Ag₂ZnAlS₄ (I4̄) by r2SCAN -> mean imaginary dielectric constant ε₂ due to interband transitions at wavelengths of 800 to 2500 nm 4.7